At the DFT-r2SCAN level, the point defect Sc_{Ta} in anosovite-type tantalum(V) nitride (Wyckoff 4c, CN = 6 (N), d_avg = 2.08 Å) shows a QTAIM charge of the Sc atom with the defect in the +3 charge state of 1.92 e, a QTAIM charge of the Sc atom with the defect in the +2 charge state of 1.90 e and a QTAIM charge of the Sc atom with the defect in the -2 charge state of 1.97 e.